Q: What does r2SCAN with spin–orbit coupling give for SrPtIn4 (Cmcm) (r2SCAN structure, axes a < c < b)?
A: The ⟨vF⟩ is 8.11 ×10⁵ m/s.

Q: What does r2SCAN on HSE06 geometries give for an O–O defect pair (O_i–O_i) in quartz (O2Si) (P3221, No. 154) (charge 0, spin 1, about C1 symmetry, nucleus: O with 1 O at 1.20 Å, part of the defect, 1.2 Å from the atom with the most spin)?
A: The e²qQ/h for ¹⁷O is -9.02 MHz and the spin density integrated over the atom's Voronoi cell is 0.921 electrons.

Q: What does rev-vdW-DF2 give for Ta(NH3)F adsorbed on N-terminated ε-TaN(10-11) (remark: this method missed its lab check)?
A: The E_form using solid Ta and HF, NH3 and H2 gases as references is -2.72 eV.

Q: What does PBE0-D3(BJ)/SMD//B3LYP-D4 give for the conversion of CH3C(O)OOH and SiH2F2 to CH3COOH and SiHF2(OH) in an aqueous medium (un-ionized molecules at 1 M in pure water, without explicit solvation) (remark: checked against only a few measurements)?
A: The ΔG at 25 °C is -449.0 kJ mol⁻¹.

Q: What does DFT-PBEsol give for the band of the Si-Cl stretch of Cl bonded to Si (one mode per cell) at the reacting site before the step H(g) + Cl* → HCl(g) (at a surface Si atom) on Si(001)-(2×1):Cl surface (slab model with a cell area of 2.4 nm²) (remark: not checked against measurements; rough, from few k-points)?
A: The infrared intensity per cell, sum of the two in-plane polarizations is 16 km/mol.

Q: What does DLPNO-CCSD(T)/CBS//B3LYP-D4 plus ωB97M-V/SMD solvation give for the aqueous cleavage of the Si-O bond of Si(OH)3-OSiH3 (a cluster model of SiO2) by HF (no further explicit waters, etchant at 1 mol/L, associative path) (remark: this method missed its lab check)?
A: The effective activation Gibbs energy at 25 °C (maximum rise above the lowest preceding minimum, reactants included) is 107.4 kJ mol⁻¹ and the log10 of the Eyring rate constant per bond (s⁻¹) at 25 °C and 1 M etchant is -6.0.

Q: What does PBEsol ΔSCF on r2SCAN geometries give for an O atom (bonded to 3 Hf at 1.97 to 2.08 Å; 4.1 Å into the amorphous HfO2 from the electrode's outer plane) in a stack of Ti3AlC(001)–amorphous HfO2–Ti3AlC(001) junction (remark: atoms' shifts narrowly missed their lab check; one small model of the interface; the stack's own moments are left out; the oxide's binding energies are probably too high)?
A: The O 1s XPS peak position in binding energy (EF = 0, calibrated to one measured peak) is 531.25 eV.

Q: What does HSE06 on r2SCAN geometries give for an O atom (of a hydroxyl; neighbours Zn at 2.10 Å (which has 4 O), In at 2.16 Å (6 O), In at 2.25 Å (6 O); H at 0.989 Å; 0.99 Å from the defect) at interstitial H (charge +1; as a hydroxyl; nearest metals Zn at 2.4 Å, Zn at 2.5 Å, Ga at 2.6 Å, In at 2.7 Å and In at 2.8 Å) in amorphous In-Ga-Zn oxide (In:Ga:Zn = 4:2:3) (remark: such values missed their lab check; a learned potential made the glass)?
A: The NQCC C_Q for ¹⁷O is -4.58 MHz and the asymmetry parameter η of the electric field gradient tensor is 0.39.

Q: What does HSE06+rVV10 on r2SCAN+rVV10 geometries give for one Co adatom on free-standing monolayer 1T-PtSe2 with one Pt vacancy (remark: the same calculation in r2SCAN+rVV10 missed its lab check; a much deeper state that heals the lattice may be missing; a lower state that displaces an atom of the sheet isn't counted)?
A: The E_ads at the most favorable site, referenced to the isolated atom, positive for binding is 4.26 eV and the most favourable site energy, adatom on the perfect sheet taken as zero is -2.60 eV.

Q: What does DFT-r2SCAN give for monoclinic (P21/c) ZrO2 with Y on 12.5% of the cation sites and compensating vacancies on 3.12% of the O sites, with the dopants filling adjacent cation planes in turn, normal to the polar phase's a axis (stress-free, Zr28Y4O62 cell) (remark: not checked against measurements; the polar phase is strongly distorted)?
A: The relative energy (polar Pca2_1 phase = 0) is -28.4 meV per formula unit.

Q: What does DFT-r2SCAN give for interstitial Sb in zinc-blende SiGe (F-43m) (an ordered alloy, in the lowest form on its migration path) (remark: a rival form or path lies close; not checked against measurements)?
A: The lowest principal value of the defect elastic dipole, q = -1, Fermi energy at the valence-band maximum (expansion positive) is 5.5 eV, the intermediate principal value of the elastic dipole tensor (positive = expansive) for charge state -1, Fermi level at the VBM is 6.5 eV and the maximum eigenvalue of the elastic dipole tensor Pij for q = -1 and EF = E_VBM (positive = expansive) is 30.7 eV.

Task: estimate the ωB97M-V//ωB97X-D3(BJ) result for gaseous IrO2Cl (name: chlorodioxoiridium) (remark: not checked against measurements; the double hybrid and the other functionals disagree).
Answer: ionisation energy (vertical) 10.74 eV

Q: What does spin-polarized r2SCAN+rVV10 on geometries relaxed without spin give for a polar o-phase (Pca21) HfO2 (111) layer between two grounded V-terminated VN (111) contacts (NaCl-type VN strained onto a film of 6 cation planes, sharp-interface monodomain model, polarization relative to the cubic CaF₂-type structure) (remark: the same calculation in r2SCAN+rVV10 missed its lab check; the electrode is strained by up to 7.3%; an electrode reconstructed; includes any change in the interface's bonding)?
A: The switching-induced shift of the electron injection barrier (P away from minus toward the electrode) is -0.21 eV.

Task: estimate the optB88-vdW//r2SCAN+rVV10 result for MoCl5 adsorbed on a full inhibitor layer of bis(dimethylamino)dimethylsilane (bound by SiMe2(NMe2)2 + H* → SiC4H12N* + C2H7N; 2.3 per nm²), less one molecule per cell, on monoclinic ZrO2(-111), hydroxylated (4.5 bridging OH per nm²) (1.33 nm² periodic slab model) (remark: not checked against measurements; includes a rearrangement of the surface).
Answer: energy change on adsorption of the intact molecule (negative if bound) -3.36 eV

Task: estimate the PBEsol (partly with r2SCAN force constants) + T-matrix and Boltzmann transport result for a Si-for-N substitution in AlN (-1 charge state, 1 × 10²⁰ defects per cm³, excluding scattering by free carriers, isotropic average) (remark: the same calculation in r2SCAN missed its lab check on dopants that give free carriers; the defect's scattering is probably a little low; the change in the bonds probably reaches beyond the atoms calculated).
Answer: phonon thermal conductivity at 300 K with mean free paths limited to 20 nm by boundary scattering 25.5 W/mK, phonon thermal conductivity at 300 K with mean free paths limited to 100 nm by boundary scattering 49.0 W/mK and phonon thermal conductivity at 300 K with mean free paths limited to 1000 nm by boundary scattering 78.1 W/mK

Q: What does ωB97M-V//ωB97X-D3(BJ) give for the gas-phase EI fragmentation PtF2 + e⁻ → [PtF]⁺ + F + 2e⁻ (remark: not checked against measurements; a ground state's spin is unsure)?
A: The thermodynamic threshold energy at 0 K is 14.23 eV.

Task: estimate the HSE06 on r2SCAN geometries result for an In atom (bonded to 6 O; 3.21 Å from the defect) at interstitial H (charge +1; as a hydroxyl; nearest metals In at 2.4 Å, Zn at 2.5 Å, In at 2.6 Å, Zn at 2.9 Å and In at 3.2 Å) in amorphous ternary oxide containing indium and zinc in a mole ratio of 5 to 1 (remark: such values missed their lab check, which had only other elements; a learned potential made the glass).
Answer: ¹¹⁵In quadrupolar coupling constant C_Q -335 MHz

Q: What does DD-r2SCAN give for a vacancy of La next to a vacancy of O in hexagonal La2O3 (P-3m1) (in its lowest form at each charge) (remark: not checked against measurements)?
A: The lowest principal value of the defect elastic dipole, q = -1, Fermi energy at the valence-band maximum (expansion positive) is 5.0 eV, the intermediate principal value of the elastic dipole tensor (positive = expansive) for charge state -1, Fermi level at the VBM is 5.3 eV and the maximum eigenvalue of the elastic dipole tensor Pij for q = -1 and EF = E_VBM (positive = expansive) is 6.7 eV.

Task: estimate the transition-state theory on r2SCAN+rVV10 result for the reaction HfCl4 → HfCl3* + Cl* at a full inhibitor layer of 2,2,6,6-tetramethyl-3,5-heptanedione (enol) (bound by Hthd + OH* → C11H19O2* + H2O; 1.7 per nm²) on amorphous HfO2 surface bearing 6.7 OH groups per nm² (A = 1.19 nm², P = 10 Pa) (remark: not checked against measurements; from a constrained structure, not a true saddle; one patch of a glass that a learned potential made; the top may be a constrained point on the way into the layer; with estimated vibrations).
Answer: log10 of the prefactor of the reaction from the adsorbed state in s⁻¹ at 250 °C 11.8 and log10 of the rate constant from the adsorbed state in s⁻¹ at 250 °C -0.3

Q: What does PBEsol + non-self-consistent spin-orbit coupling on rescaled r2SCAN geometries give for Au (Fm-3m, No. 225) (remark: not checked against measurements)?
A: The bulk Sharvin conductance per unit area in the [1-10] direction at 300 K is 0.917 ×10¹⁵ S/m².

Task: estimate the RPBE on rescaled r2SCAN geometries result for a free-standing (010) slab, 1.17 nm thick, of NiSi (Pnma, No. 62) (number of atomic layers N = 7).
Answer: DOS at EF 0.358 states/(eV atom)

Task: estimate the binary-encounter-Bethe (BEB) theory on Hartree-Fock orbitals with an ωB97M-V threshold result for gaseous VCl2 (name: vanadium dichloride) (remark: not checked against measurements; Hartree-Fock's electronic state may differ from DFT's).
Answer: total electron impact ionisation cross-section at 10 eV 0.0269 Å², total electron impact ionisation cross-section at 12 eV 0.126 Å², total electron impact ionisation cross-section at 15 eV 1.39 Å², total electron impact ionisation cross-section at 20 eV 3.83 Å², total electron impact ionisation cross-section at 30 eV 6.79 Å² and total electron impact ionisation cross-section at 50 eV 9.09 Å²

Task: estimate the rev-vdW-DF2 result for IrF6 on Al-precovered Ir(211) (3.7 Al/nm²) (periodic surface cell of 1.09 square nanometres) (remark: the surface itself rearranges; it may split as it lands).
Answer: q_Bader(ads) -2.42 e, ΔΦ_ads 1.50 eV and maximum harmonic vibrational wavenumber of the adsorbate 622 cm^-1

Q: What does rev-vdW-DF2 give for adsorbed cyclo-C(CHC)CCHCHCH on the (0001) surface of ruthenium (remark: this method missed its lab check)?
A: The formation energy referenced to gas-phase CH4 and H2 is 6.74 eV.